{"compound": "orthorhombic Ge3Si", "space_group": "#25", "system": "(010) facet, 19.5-Å-thick slab passivated with hydrogen", "method": "HSE", "electron affinity [eV]": 3.6}
{"compound": "orthorhombic YCoGe2", "space_group": "#63", "system": "(001) facet, thickness t = 6.1 Å", "method": "GGA-PBEsol", "mean nearest-neighbor separation [Å]": 2.486, "film thickness measured between the outermost atomic centers [Å]": 4.323, "smallest interatomic separation [Å]": 2.298}
{"compound": "tetragonal Sc5As4Se", "space_group": "#87", "method": "BEEF-vdW", "density of electronic states g(E) within roughly 0.2 eV on either side of the Fermi level [states/eV per atom]": 0.233}
{"compound": "orthorhombic In2AlP3", "space_group": "#36", "system": "(110) facet, thickness t = 4.0 Å", "method": "GGA-PBEsol", "electron affinity [eV]": 3.6}
{"compound": "InGa4Al", "space_group": "C2/m", "system": "(100) surface, 6.8 Å film", "method": "r²SCAN", "surface energy σ [J m⁻²]": 0.4}
{"compound": "infinite-layer SrCuO2", "space_group": "P4/mmm", "system": "Si substituting for Cu, 12.5% Si", "method": "r²SCAN", "density of electronic states g(E) within roughly 0.4 eV on either side of the Fermi level [states/eV per atom]": 0.242}
{"compound": "stannite Cu2HgGeS4", "system": "(100) facet, thickness t = 5.5 Å", "method": "GGA-PBEsol", "electron affinity [eV]": 4.7}
{"compound": "tetragonal Mg2LaPd2", "space_group": "#139", "system": "(100) facet, thickness t = 8.2 Å", "method": "r2SCAN+SOC", "work function [eV]": 3.5}
{"compound": "hexagonal Ca3Bi2Sb", "space_group": "#193", "system": "(10-10) facet, thickness t = 21.5 Å", "method": "GGA-PBEsol", "remark": "doubtful", "surface energy σ [J m⁻²]": 0.6}
{"compound": "ScAlO3 perovskite", "space_group": "Pnma", "system": "Ni substituting for Al, 1 in 8", "method": "WC", "total spin magnetic moment of the cell [μ_B]": 1, "maximum spin magnetic moment on a single atom [μ_B]": 0.737}
{"compound": "monoclinic HgZnS2", "space_group": "#8", "system": "(010) facet, thickness t = 9.8 Å", "method": "HISS", "calculated lowest direct band-gap energy E_dir [eV]": 2.611}
{"compound": "monoclinic Mg2CdSe3", "space_group": "#9", "system": "(010) facet, thickness t = 19.0 Å", "method": "DFT-LDA", "remark": "doubtful: it includes the strain energy of another functional's geometry", "surface energy σ [J m⁻²]": 0.6}
{"compound": "orthorhombic ScAlN2", "space_group": "#26", "system": "mercury on the aluminum site, site fraction 1/8", "method": "rev-vdW-DF2", "remark": "doubtful: it includes the strain energy of another functional's geometry", "ΔE_sub [eV]": 6.1}
{"compound": "Pd5Au2Zn2", "space_group": "C2/m", "system": "(100) surface, 11.2 Å film", "method": "r2SCAN+SOC", "surface energy σ [J m⁻²]": 1.5}
{"compound": "BaPdI4O12", "space_group": "P1", "system": "neutral O vacancy (site 4 of 12), 36-atom cell, from the pure elements", "method": "r2SCAN+D3(BJ)", "defect formation energy [eV]": 1.8}
{"compound": "tetragonal Ag2CuSbSe4", "space_group": "#121", "system": "(100) facet, thickness t = 5.7 Å", "method": "GGA-PBEsol", "work function [eV]": 5.0}
{"compound": "RuNi3Al4", "space_group": "P4/mmm", "system": "(110) surface, 6.2 Å film", "method": "GGA-PBEsol", "surface energy σ [J m⁻²]": 1.9}
{"compound": "La4NiPd3Zn2", "space_group": "Cm", "method": "GGA-PBEsol", "longitudinal wave velocity of the polycrystalline aggregate [km s⁻¹]": 3.720, "transverse sound velocity v_t of the polycrystalline aggregate [km s⁻¹]": 1.665, "Debye characteristic temperature from elastic data [K]": 201.2}
{"compound": "orthorhombic ScInGa2O6", "space_group": "#44", "method": "r²SCAN", "cell volume per atom [Å³ per atom]": 11}
{"compound": "Cd4ZnSe3STe", "space_group": "C2", "method": "GLLB-SC", "calculated electronic band gap [eV]": 1.2}
{"compound": "trigonal HfTa5N6", "space_group": "#164", "system": "phosphorus on the nitrogen site (site 3 of 3), site fraction 1/24", "method": "r2SCAN+SOC", "density of electronic states g(E) within roughly 0.4 eV on either side of the Fermi level [states/eV per atom]": 0.292}
{"compound": "tetragonal YHfGe", "space_group": "#129", "system": "zirconium on the hafnium site, site fraction 1/8", "method": "r2SCAN+SOC", "density of electronic states g(E) within roughly 0.4 eV on either side of the Fermi level [states/eV per atom]": 0.691}
{"compound": "tetragonal Ti2W", "space_group": "#139", "system": "neutral tungsten-site vacancy, 27-atom supercell, Ti-rich conditions", "method": "GGA-PBEsol", "defect formation energy [eV]": 2.1}
{"compound": "tetragonal Hf3FeRh2", "space_group": "#123", "system": "(101) facet, thickness t = 11.9 Å", "method": "GGA-PBEsol", "surface energy σ [J m⁻²]": 2.4}
{"compound": "CaMgGe", "space_group": "Pnma", "system": "(001) surface, 16.6 Å film", "method": "GGA-PBEsol", "valence band maximum below the vacuum level [eV]": 2.6}
{"compound": "β-RbCuC2", "system": "(110) facet, thickness t = 9.5 Å", "method": "GGA-PBEsol", "surface energy σ [J m⁻²]": 0.1}
{"compound": "monoclinic Y2Se3", "space_group": "#15", "system": "(010) facet, thickness t = 12.0 Å", "method": "GGA-PBEsol", "surface energy σ [J m⁻²]": 0.5}
{"compound": "tetragonal ScHf2Si2", "space_group": "#127", "system": "(100) facet, thickness t = 7.0 Å", "method": "GGA-PBEsol", "density of electronic states g(E) within roughly 0.2 eV on either side of the Fermi level [states/eV per atom]": 1.124}
{"compound": "In8Ga4B4As15N", "space_group": "Cm", "method": "HSE", "calculated energy separation between the highest filled and lowest empty states [eV]": 0.056}
{"compound": "BaNi2Si", "space_group": "P63/mmc", "system": "(10-10) surface, 13.9 Å film", "method": "GGA-PBEsol", "surface energy σ [J m⁻²]": 1.4}
{"compound": "tetragonal NbMn4P2", "space_group": "#136", "system": "(001) facet, thickness t = 9.0 Å", "method": "HISS", "remark": "doubtful: it includes the strain energy of another functional's geometry", "surface energy σ [J m⁻²]": 2.7}
{"compound": "trigonal AgAl5", "space_group": "#164", "system": "(10-10) facet, thickness t = 9.9 Å", "method": "r²SCAN", "mean nearest-neighbor separation [Å]": 2.715, "film thickness measured between the outermost atomic centers [Å]": 9.125, "smallest interatomic separation [Å]": 2.663}